First-principles data

Compound, Space group, System, Method, Remark, Result
the second intermediate in the aqueous cleavage of the Si-N bond of Si(NH2)(OH)2-NH2 (a cluster model of silicon nitride) by HO2⁻ (keeping its O-O bond), -, "3 further explicit waters, etchant at 1 mol/L, associative path; at this point: adduct", B3LYP-D4/C-PCM, -, length of the Si–N bond to the leaving group 2.033 angstrom
elemental silicon (Si), -, "substitutional Te (Te_Si), neutral, 1e20 defects/cm³", HSE06 (partly with r²SCAN force constants) + T-matrix and Boltzmann transport, "the same calculation in r2SCAN missed its lab check; rough, as its electronic state depends on the k-points; the force constants are rough", average inverse relaxation time for phonon-defect scattering at 1 THz (force-constant change ΔK only) 0.34 ns⁻¹; average inverse relaxation time for phonon-defect scattering at 1.5 THz (force-constant change ΔK only) 2.0 ns⁻¹; average inverse relaxation time for phonon-defect scattering at 2 THz (force-constant change ΔK only) 8.5 ns⁻¹; average inverse relaxation time for phonon-defect scattering at 3 THz (force-constant change ΔK only) 200 ns⁻¹; average inverse relaxation time for phonon-defect scattering at 4 THz (force-constant change ΔK only) 130 ns⁻¹; average inverse relaxation time for phonon-defect scattering at 6 THz (force-constant change ΔK only) 96 ns⁻¹
a-In–Ga–Zn–O with cation ratio In:Ga:Zn = 3:1:1, -, "O atom (bonded to 3 In and 1 Zn; to 3 In without the defect; 3.10 Å from the defect) at an O vacancy holding one H (charge -1; as H on metal; the missing O was bonded to 4 In; nearest metals In at 2.1 Å, In at 2.1 Å, In at 2.5 Å, In at 2.6 Å and In at 2.8 Å)", LAK on r²SCAN geometries, "such values missed their lab check; a learned potential made the glass; it may ionize in a larger cell; metals trap two of the electrons, and in HSE06 such forms are almost never as stable as charge +1", oxygen-17 quadrupolar coupling C_Q 4.14 MHz
polar orthorhombic Hf₀.₅Zr₀.₅O₂ (space group 29) with cation-site Sc at 12.5% and compensating O vacancies on 3.12% of the O sublattice, -, "(001) film at +2% biaxial strain, one quasi-random Hf14Zr14Sc4O62 cell, uniform polarization reversal through the tetragonal structure", HSE06 on r²SCAN+rVV10 geometries, not checked against measurements; the tetragonal structure is distorted, ΔEsw (switching barrier) 22.7 meV per formula unit
Q³ α-cristobalite SiO₂(101) surface (4.9 SiOH nm⁻²), -, "band of the bend of CH bonded to two C and Ru (mixed with the Si-O stretch of OH bonded to Ru and Si; the 5th highest in wavenumber of 5 such; 7 modes per cell) at the reacting site before the step O-Ru(C5H5)* + HCOOH → O-Ru(O2CH)* + CpH (earlier: RuCp2 binds at O-H and loses Cp as CpH), 1.6 nm² cell", r²SCAN+rVV10, not checked against measurements, IR intensity per cell with the field normal to the surface 74 km/mol
hexagonal lanthanum sesquioxide, P3̄m1, "pair made of N incorporated on the O sublattice and Ge incorporated on the La sublattice (N_O–Ge_La), charge +1, spin 1/2, on the O site with 4 La at a mean 2.39 Å, about C1 symmetry, nucleus: La with 7 O at 2.40 to 2.75 Å, 4.98 Å from the atom with the most spin", DD-PBE0 on HSE06 geometries, this charge is never the stable one; the isotropic part lacks core polarization, isotropic hyperfine constant a_iso of ¹³⁹La 23.8 MHz; lanthanum-139 axial hyperfine parameter b (with A∥ = a + 2b) 6.18 MHz
the aqueous cleavage of the Ge-Si bond of GeH3-SiH3 (a cluster model of SiGe) by OH⁻ with N(CH3)4⁺, -, "3 further explicit waters, etchant at 1 mol/L, its parts already together, direct path with no adduct", r²SCAN-D4/SMD//B3LYP-D4, this method missed its lab check; the change with temperature is unreliable; ωB97M-V's barriers for Ge and SiGe are far above those from measured etch rates, "log₁₀(k_TST/s⁻¹) per bond (80 °C, [preassociated etchant] = 1 M) -4.6"
glassy Ga₂O₃, -, "reaction Ga-O + H2S → Ga-SH + H-O of one molecule with one Ga-O bond, at one 1.91 Å bond picked for a low transition state, with the attacked Ga bonded to 5 O, and the leaving O to 3 Ga at angles of 120° and 121° to the bond", r²SCAN on r²SCAN+rVV10 geometries, the same calculation in r2SCAN+rVV10 missed its lab check on reaction energies; a learned potential made the glass; other bonds change too; the search is unsure in glasses with a metal; the attacked bond doesn't fully break, reaction energy relative to the gas-phase molecule and the pristine glass (negative = exothermic) 0.85 eV
4H-carborundum, -, "pair made of F at an interstitial site and Mg incorporated on the Si sublattice (Fᵢ–Mg_Si), 4H polytype, charge 0, spin 1/2, on the quasi-cubic site of Si, about Cs symmetry, nucleus: Si with 4 C at 1.85 to 1.90 Å, 1.85 Å from the atom with the most spin, mean of 2 alike", PBEsol on HSE06 geometries, the isotropic part lacks core polarization, A_iso(²⁹Si) 18.0 MHz; silicon-29 dipolar hyperfine coupling constant (A∥ − A_iso)/2 0.02 MHz
monoclinic hafnium(IV) oxide, -, "pair made of F at an interstitial site and Nb incorporated on the Hf sublattice (Fᵢ–Nb_Hf), charge -1, spin 1/2, about C1 symmetry, nucleus: F with 2 Hf at 2.14 to 2.25 Å, 4 O at 2.26 to 2.46 Å and 1 Nb at 2.50 Å, part of the defect, 2.5 Å from the atom with the most spin", PBEsol on HSE06 geometries, in a test radical the isotropic part was over 25% off the all-electron value, Fermi contact hyperfine constant for ¹⁹F 6.05 MHz; ¹⁹F axial hyperfine parameter (A∥ − a_iso)/2 6.38 MHz
bare anatase TiO2(101), -, "ordered monolayer of the carboxylic acid C13H23F3O2 (R-COOH → RCOO* + H*, R = 12,12,12-trifluorododecyl, H* on a surface anion), 3.45 molecules per nm², 2 per cell", BEEF-vdW on rev-vdW-DF2 geometries, this kind of calculation missed its lab check; such changes were mostly too negative, "work function shift ΔΦ on coating (vacuum-level step, excluding band bending) -0.26 eV"
V_O–N complex near the o-Hf₀.₅Zr₀.₅O₂(100)/a-SiO₂ interface, -, 0.3 Å into the orthorhombic Hf0.5Zr0.5O2 from interface 1, HISS, one site in one model; a metastable level in HSE06; the passivant doesn't stay bonded at the defect; includes a wider rearrangement of the stack; its depth differs with its charge; the same calculation in HSE06 missed its lab check, defect charge transition energy (+5/+4) above the valence band edge of orthorhombic Hf₀.₅Zr₀.₅O₂ 2.63 eV
the transition state in the aqueous cleavage of the Al-O bond of [Al(OH)3-OSi(OH)3]⁻ (a cluster model of a silicate of Al) by water, -, "3 further explicit waters, in pure water, hydrolysis; at this point: Al-O breaks", ωB97M-V/SMD//B3LYP-D4, -, Wiberg index of the scissile Al–O bond to the leaving group 0.20; charge of the central Al in Knizia's intrinsic atomic orbital scheme 1.46 e; intrinsic atomic orbital (IAO) charge of the departing oxygen -0.86 e
ordered Hf₀.₅Zr₀.₅O₂, Pc, "pair made of Ta incorporated on the Hf sublattice and La incorporated on the Zr sublattice (Ta_Hf–La_Zr), polar orthorhombic phase, Hf and Zr in alternate (001) planes, charge +1, spin 1/2, about C1 symmetry, nucleus: O with 1 O at 2.07 Å, 2 Hf at 2.20 to 2.33 Å and 2 Zr at 2.22 to 2.27 Å, 2.07 Å from the atom with the most spin", DFT-HSE06, "a lower, rearranged state exists", Np↑ − Np↓ in the atom's PAW sphere 0.345 electrons
Ti at the Σ11 (332)[11̄0] symmetric tilt grain boundary in fcc Cu, -, "substituting for Cu, 3.34 solute atoms per nm²", PBEsol + Landauer transport, the same calculation in r2SCAN missed its lab check on pure metals' clean boundaries; may not be converged, "excess specific resistance relative to the clean boundary 0.235 fΩ m²; resistance–area product (RA) 0.416 fΩ m²; average electron reflection coefficient 31.9 %; area-normalised Landauer conductance, G/A 0.7650 ×10¹⁵ S/m²"
Ru2Al3, I4/mmm, "free-standing 0.66 nm thick (101) film, 11 atomic layers, both faces Al-terminated and cut 0.58 Å above the next Al layer, 300 K, current along [010]", RPBE on rescaled r²SCAN geometries, not checked against measurements, G_ball/W (ΔEF = -0.2 eV) 5.55 G₀/nm; G_ball/W (ΔEF = -0.1 eV) 4.81 G₀/nm; G_ball/W (ΔEF = +0.1 eV) 4.27 G₀/nm; G_ball/W (ΔEF = +0.2 eV) 4.09 G₀/nm
RuOF₄ + AlI₃ → RuOF₃I + AlFI₂ ligand-exchange transition state in the gas phase, -, "singlet path, step 2 of 2", ωB97X-D3(BJ), -, separation of the aluminum and fluorine atoms between which the reaction forms a bond 1.76 angstrom; MBO of the Al–F bond that forms in the reaction 0.70
amorphous In-Ga-Zn oxide (In:Ga:Zn = 2:1:2), -, "O atom (of a hydroxyl; neighbours Zn at 2.07 Å (which has 4 O), In at 2.13 Å (6 O), In at 2.19 Å (5 O); H at 0.998 Å; 1.0 Å from the defect) at interstitial H (charge +1; as a hydroxyl; nearest metals Zn at 2.4 Å, Zn at 2.4 Å, In at 2.5 Å, In at 2.6 Å and Ga at 2.7 Å)", LAK on r²SCAN geometries, such values missed their lab check; a learned potential made the glass, oxygen-17 quadrupolar coupling C_Q -4.16 MHz; EFG tensor asymmetry 0.62
antipolar orthorhombic (Pbca) HfO2 with Gd on 6.25% of the cation sites and F on 3.12% of the anion sites, -, "stress-free, one quasi-random Hf30Gd2O62F2 cell", HSE06 on r²SCAN+rVV10 geometries, not checked against measurements; 4f levels left out, computed bandgap (counting any defect levels) 6.01 eV
a Ge dangling bond (backed by three Ge) near the interface of GeO2 on Ge(110), -, "0.9 Å into the Ge from interface 1, total charge 0, reaction: Ge• + H2 → Ge-H + H", DFT-HSE06, one path at one site in one model; may include a change elsewhere in the stack; not checked against measurements, reaction energy at infinite separation of reactants and products 1.43 eV
gas-phase abstraction Ir(EtCp)(CO)2 + H → Ir(cyclo[C(CH2CH2)CHCHCHCH])(CO)2 + H2, -, -, PBE0-D3(BJ)//ωB97X-D3(BJ), the same calculation in ωB97M-V missed its lab check on activation energies, enthalpic barrier at 298 K from infinitely separated reactants along the doublet reaction path 25.2 kJ/mol
a-In–Ga–Zn–O with cation ratio In:Ga:Zn = 1:1:2, -, "Zn atom (bonded to 4 O; 1.88 Å from the defect) at an O vacancy (charge +2; the missing O was bonded to 4 Zn; nearest metals Zn at 1.9 Å, Zn at 2.2 Å, Zn at 2.4 Å, Zn at 2.7 Å and Zn at 2.9 Å)", DFT-r2SCAN, such values missed their lab check; a learned potential made the glass, electric quadrupole interaction constant C_Q(⁶⁷Zn) 41.8 MHz; EFG tensor asymmetry 0.47
non-crystalline InGaZnO₄, -, "Zn atom (neighbours O at 1.96, 2.08 and 2.12 Å; H at 1.62 Å; nearest metal Zn at 2.88 Å; 1.62 Å from the defect) at an O vacancy with one H 4.0 Å away (charge -1; as H on metal; the missing O was bonded to 1 In, 1 Ga and 1 Zn; the metals nearest to the vacant site are Ga at 1.4 Å, In at 1.7 Å, Zn at 2.2 Å, Zn at 3.3 Å and In at 3.5 Å)", r²SCAN ΔSCF, "not checked against measurements; a learned potential made the glass; metals trap two of the electrons, and in HSE06 such forms are almost never as stable as charge +1; without the cell's charged background, about 0.2 eV higher per unit of positive charge", Zn 2p core-level binding energy shift relative to the Zn average in the defect-free film 0.04 eV
clean (110)-oriented RuAl surface, -, "F atom (in C4F3; bonded to C; F-C 1.34 Å) of reacted hexafluorobutadiene (split into 3 × F (on Al and Ru) and C4F3 (on Al and Ru)), coverage 1.00 per nm²", PBEsol ΔSCF on r²SCAN+rVV10 geometries, not checked against measurements; other products may be lower, "EB(F 1s) plus adsorbate-free surface work function, minus EB of F bonded to C in gaseous C₄F₆ (F–C 1.35 Å) -2.64 eV"
MoH2Cp2 adsorbed on Mo/Si-terminated tetragonal MoSi2(110), -, -, detailed balance with unit sticking on optB88-vdW//rev-vdW-DF2, the same calculation in rev-vdW-DF2 missed its lab check on binding energies, log10 k_des(200 °C) in s⁻¹ -12.9; log10 k_des(300 °C) in s⁻¹ -7.6; log10 k_des(400 °C) in s⁻¹ -4.0
wurtzite GaN, P63mc, "In on Ga's site next to a vacancy of Ga, charge 0, spin 3/2, about Cs symmetry, nucleus: Ga with 4 N at 1.92 to 1.94 Å, 1.94 Å from the atom with the most spin, mean of 2 alike", DD-PBE0 on HSE06 geometries, -, e²qQ/h for ⁶⁹Ga 12.1 MHz; spin density integrated over the atom's Voronoi cell -0.004 electrons
the aqueous cleavage of the Si-Si bond of SiH3-SiH3 (a cluster model of silicon) by HF2⁻, -, "4 further explicit waters, etchant at 1 mol/L, associative path", ωB97M-V/SMD//B3LYP-D4, this method missed its lab check, in vacuo electronic energy contribution to the free energy of activation at 25 °C 30.1 kJ/mol; continuum solvation contribution to the Gibbs energy of activation at 25 °C 28.5 kJ/mol; zero-point component ΔE_ZPE of the Gibbs activation energy at 25 °C -5.8 kJ/mol; ΔH_therm contribution to ΔG‡(25 °C) 0.9 kJ/mol; entropic contribution (−TΔS‡) to the Gibbs free energy of activation at 25 °C 43.2 kJ/mol
amorphous Ga-Zn oxide (Ga:Zn = 1:5), -, "O atom (bonded to 3 Zn; 3.52 Å from the defect) at an O vacancy holding two H (charge +2; as one H on metal and a hydroxyl; the missing O was bonded to 4 Zn; nearest metals Zn at 1.9 Å, Zn at 1.9 Å, Zn at 2.3 Å, Zn at 2.9 Å and Zn at 3.1 Å)", HSE06 on r²SCAN geometries, such values missed their lab check; a learned potential made the glass, oxygen-17 quadrupolar coupling C_Q 4.43 MHz
SiCl₂N(CH₃)₂* decomposition to N(CH₃)₂* and SiCl₂* over the Si-terminated (210) facet of HfSi (lattice parameters ordered b < c < a), -, -, rev-vdW-DF2, not checked against measurements, "energy change of the surface reaction, each species adsorbed on its own 0.38 eV"
the aqueous cleavage of the B-O bond of BF2-OSi(OH)3 (a cluster model of borosilicate glass) by HF with HCl, -, "3 further explicit waters, etchant at 1 mol/L, its parts already together, associative path", LC-ωPBE-D3(BJ)/SMD//B3LYP-D4, "this method missed its lab check; the change with temperature is unreliable; rough, as its top isn't a saddle", "log₁₀(k_TST/s⁻¹) per bond (80 °C, [preassociated etchant] = 1 M) 2.5"
near-interface O vacancy in Al₂O₃/4H-SiC(0001), -, "0.5 Å into the amorphous Al2O3 from interface 2, the C face, (000-1), of 4H-SiC against Al2O3, total charge +1, reaction: H in the O vacancy → the vacancy + H on a nearby anion", DFT-r2SCAN, one path at one site in one model; the reactants have a lower arrangement; not checked against measurements, forward reaction barrier 2.34 eV
BaF2(111), -, "reaction Ba* + 2 F* + H(Me2amd)(g) → Ba vacancy + BaF(Me2amd)(g) + HF(g) (Me2amd = N,N'-dimethylacetamidinate) at a top Ba atom (originally bonded to 7 F), 1.48 nm² cell", ωB97M-V//r²SCAN+rVV10, r2SCAN+rVV10 missed its lab check on which materials etch, ΔE_overall per atom removed 6.80 eV